cinnabar-type HgO by r2SCAN+rVV10 shifted to the HSE06 gap => computed E_onset − E_g 0.33 eV, direct-transition absorption onset at α = 10 × 10⁴ cm⁻¹ 3.66 eV, linear absorption coefficient (direct transitions, 589 nm) 0.00 per μm, ideal solar cell efficiency η (thickness L = 0.5 μm, direct absorption) 7.6 %
TmPr₂K₃Te₆ (C2/m, no. 12) by r2SCAN+rVV10 shifted to the HSE06 gap (remark: 4f levels left out) => computed E_onset − E_g 0.81 eV, direct-transition absorption onset at α = 10 × 10⁴ cm⁻¹ 2.80 eV, linear absorption coefficient (direct transitions, 589 nm) 0.00 per μm, ideal solar cell efficiency η (thickness L = 0.5 μm, direct absorption) 6.0 %
Nb₂Sb₂S₇ (Imm2, no. 44) by r2SCAN+rVV10 shifted to the HSE06 gap => computed E_onset − E_g 0.22 eV, direct-transition absorption onset at α = 10 × 10⁴ cm⁻¹ 1.10 eV, ideal solar cell efficiency η (thickness L = 0.5 μm, direct absorption) 22.5 %
ZrCe₃Rb₃S₈ (R3̄m, no. 166) by r2SCAN+rVV10 shifted to the HSE06 gap => computed E_onset − E_g 0.19 eV, direct-transition absorption onset at α = 10 × 10⁴ cm⁻¹ 4.96 eV, linear absorption coefficient (direct transitions, 589 nm) 0.00 per μm, ideal solar cell efficiency η (thickness L = 0.5 μm, direct absorption) 8.2 %
beta-Nb₃Br₈ by r2SCAN+rVV10 shifted to the HSE06 gap => computed E_onset − E_g 0.10 eV, direct-transition absorption onset at α = 10 × 10⁴ cm⁻¹ 1.27 eV, linear absorption coefficient (direct transitions, 589 nm) 11 per μm, ideal solar cell efficiency η (thickness L = 0.5 μm, direct absorption) 25.6 %
IrEuSr₃O₆ (R3̄c, no. 167) by r2SCAN shifted to the HSE06 gap => computed E_onset − E_g 0.02 eV, direct-transition absorption onset at α = 10 × 10⁴ cm⁻¹ 2.22 eV, ideal solar cell efficiency η (thickness L = 0.5 μm, direct absorption) 25.1 %
Cs3Sr2UTe6 (C2/m) by r2SCAN+rVV10 shifted to the HSE06 gap => computed E_onset − E_g 0.08 eV, direct-transition absorption onset at α = 10 × 10⁴ cm⁻¹ 1.77 eV, linear absorption coefficient (direct transitions, 589 nm) 7.5 per μm, ideal solar cell efficiency η (thickness L = 0.5 μm, direct absorption) 29.0 %
ordered In₀.₅Al₀.₅S (C2/c, no. 15) by r2SCAN+rVV10 shifted to the HSE06 gap => computed E_onset − E_g 0.23 eV, direct-transition absorption onset at α = 10 × 10⁴ cm⁻¹ 1.34 eV, linear absorption coefficient (direct transitions, 589 nm) 14 per μm, ideal solar cell efficiency η (thickness L = 0.5 μm, direct absorption) 24.6 %
UPa₂Cs₃As₆ (C2/m, no. 12) by r2SCAN+rVV10 shifted to the HSE06 gap => computed E_onset − E_g 0.33 eV, direct-transition absorption onset at α = 10 × 10⁴ cm⁻¹ 1.95 eV, linear absorption coefficient (direct transitions, 589 nm) 32 per μm, ideal solar cell efficiency η (thickness L = 0.5 μm, direct absorption) 23.9 %
CeBaBr₆ (Cc, no. 9) by r2SCAN+rVV10 shifted to the HSE06 gap => computed E_onset − E_g 0.15 eV, direct-transition absorption onset at α = 10 × 10⁴ cm⁻¹ 2.83 eV, linear absorption coefficient (direct transitions, 589 nm) 0.00 per μm, ideal solar cell efficiency η (thickness L = 0.5 μm, direct absorption) 10.9 %
MgK₂SiTe₄ (I4̄2m, no. 121) by r2SCAN+rVV10 shifted to the HSE06 gap => computed E_onset − E_g 0.80 eV, direct-transition absorption onset at α = 10 × 10⁴ cm⁻¹ 3.18 eV, linear absorption coefficient (direct transitions, 589 nm) 0.00 per μm, ideal solar cell efficiency η (thickness L = 0.5 μm, direct absorption) 7.2 %
KPbBiSe3 (P21/m) by r2SCAN shifted to the HSE06 gap+SOC => computed E_onset − E_g 0.25 eV, direct-transition absorption onset at α = 10 × 10⁴ cm⁻¹ 1.61 eV, linear absorption coefficient (direct transitions, 589 nm) 24 per μm, ideal solar cell efficiency η (thickness L = 0.5 μm, direct absorption) 23.5 %
UNa₇S₆ (R3, no. 146) by r2SCAN shifted to the HSE06 gap => computed E_onset − E_g 0.41 eV, direct-transition absorption onset at α = 10 × 10⁴ cm⁻¹ 3.34 eV, linear absorption coefficient (direct transitions, 589 nm) 0.00 per μm, ideal solar cell efficiency η (thickness L = 0.5 μm, direct absorption) 3.1 %
GeS (R3m, no. 160) by r2SCAN+rVV10 shifted to the HSE06 gap => computed E_onset − E_g 0.15 eV, direct-transition absorption onset at α = 10 × 10⁴ cm⁻¹ 1.51 eV, linear absorption coefficient (direct transitions, 589 nm) 33 per μm, ideal solar cell efficiency η (thickness L = 0.5 μm, direct absorption) 17.8 %
La₅NaSe₈ (I4̄, no. 82) by r2SCAN+rVV10 shifted to the HSE06 gap => computed E_onset − E_g 0.23 eV, direct-transition absorption onset at α = 10 × 10⁴ cm⁻¹ 2.97 eV, linear absorption coefficient (direct transitions, 589 nm) 0.00 per μm, ideal solar cell efficiency η (thickness L = 0.5 μm, direct absorption) 10.7 %
ScRbGeTe₃ (P2₁/m, no. 11) by r2SCAN+rVV10 shifted to the HSE06 gap => computed E_onset − E_g 0.13 eV, direct-transition absorption onset at α = 10 × 10⁴ cm⁻¹ 1.63 eV, linear absorption coefficient (direct transitions, 589 nm) 17 per μm, ideal solar cell efficiency η (thickness L = 0.5 μm, direct absorption) 28.6 %